Calculated properties

According to DFT-PBEsol, SrBaAl2 (Amm2) has a mean density of states in a window of roughly ±0.2 eV centred on E_F of 1.130 states/eV per atom, an average electron speed at the Fermi level of 2.514 10⁵ m/s, a Hill shear modulus of 10.53 GPa, a Young's modulus E in the Hill approximation of 27.87 GPa, a Drude ħω_p (rms average over x, y and z) of 2.659 eV and an orientationally averaged ρλ figure of merit of 20.99 10⁻¹⁶ Ω m². At the r²SCAN+SOC level, SnSc4O2Se (P-6m2, hexagonal) shows a mean density of states in a window of roughly ±0.2 eV centred on E_F of 0.392 states/eV per atom. At the MN12-SX level, PtCoMoTa (Pmmm, orthorhombic) shows a mean density of states in a window of roughly ±0.2 eV centred on E_F of 0.341 states/eV per atom and an average electron speed at the Fermi level of 8.626 10⁵ m/s. At the MS1 level, Pt3ZnY2 (R-3m, rhombohedral) shows a mean density of states in a window of roughly ±0.2 eV centred on E_F of 0.457 states/eV per atom. At the SG4 level, Al3CuNiRu (Amm2, orthorhombic) shows a mean density of states in a window of roughly ±0.2 eV centred on E_F of 0.530 states/eV per atom. According to SCAN, RuTaK2O6 (Fm-3m, cubic) (remark: not the ground state; doubtful: the run may have ended in a false, metastable or unconverged electronic or spin state) has a mean density of states in a window of roughly ±0.2 eV centred on E_F of 0.566 states/eV per atom and a largest atomic spin magnetic moment of 0.000 μB. At the optB88-vdW level, W2V (I4/mmm, tetragonal) shows a mean density of states in a window of roughly ±0.2 eV centred on E_F of 0.450 states/eV per atom and an average electron speed at the Fermi level of 6.918 10⁵ m/s. At the DFT (LDA) level, Mo3WN4 (P-3m1, trigonal) shows a mean density of states in a window of roughly ±0.2 eV centred on E_F of 0.357 states/eV per atom. According to HISS, YLaCa2 (P4mm, tetragonal) has a mean density of states in a window of roughly ±0.2 eV centred on E_F of 1.231 states/eV per atom and an average electron speed at the Fermi level of 1.458 10⁵ m/s. According to DFT-PBEsol, Al2Ni4TiSc (P4/mmm, tetragonal) has a mean density of states in a window of roughly ±0.2 eV centred on E_F of 0.662 states/eV per atom, a Hill shear modulus of 69.77 GPa, a Young's modulus E in the Hill approximation of 182.7 GPa, a single-crystal elastic constant C11 of 273.2 GPa, a single-crystal elastic constant C12 of 82.84 GPa and a single-crystal elastic constant C13 of 127.7 GPa. At the v2-sregTM level, C16 Zr2Ni (I4/mcm) (+0.75% uniaxial strain along [110]) shows a mean density of states in a window of roughly ±0.2 eV centred on E_F of 1.034 states/eV per atom. According to DFT (r2SCAN), Ca2CoNiIn4 (Amm2) (remark: doubtful: a missing or small moment may come from starting with too little spin, or none) has a mean density of states in a window of roughly ±0.2 eV centred on E_F of 0.638 states/eV per atom. According to SCAN+rVV10, RuZrLiAs (F-43m, cubic) (on the lattice of LiZrRuSb) has a mean density of states in a window of roughly ±0.2 eV centred on E_F of 0.071 states/eV per atom. At the DFT (LDA) level, InCuGe (F-43m, cubic) shows a mean density of states in a window of roughly ±0.2 eV centred on E_F of 0.257 states/eV per atom and an average electron speed at the Fermi level of 9.461 10⁵ m/s. At the MS2 level, TiGe (P4/mmm) shows a mean density of states in a window of roughly ±0.2 eV centred on E_F of 0.512 states/eV per atom. At the DFT (r2SCAN) level, RhZrTi4 (P4/mmm, tetragonal) (on the lattice of Hf4ZrRh) shows a mean density of states in a window of roughly ±0.2 eV centred on E_F of 1.141 states/eV per atom, a Drude ħω_p (rms average over x, y and z) of 2.878 eV, an intraband plasma frequency ω_p (E ∥ ab) of 3.337 eV, an ω_p ∥ c of 1.602 eV, an orientationally averaged ρλ figure of merit of 16.81 10⁻¹⁶ Ω m² and a basal-plane ρλ of 12.50 10⁻¹⁶ Ω m².